First-principles data

C6 Cr1 Nb2 Ta3 (No. 156), neutral Ta_{Nb} defect (site 2 of 2), 48-atom host supercell
functional: HSE12
density of states within about 0.4 eV of the Fermi level: 0.227 states/eV per atom
spin polarisation near the Fermi level: -12.51 %
net spin moment of the cell: 9.525 μB
largest spin moment on one atom: 2.551 μB

Al2 C4 Nb5 Ti1 (No. 156)
functional: AM05
density of states within about 0.4 eV of the Fermi level: 0.321 states/eV per atom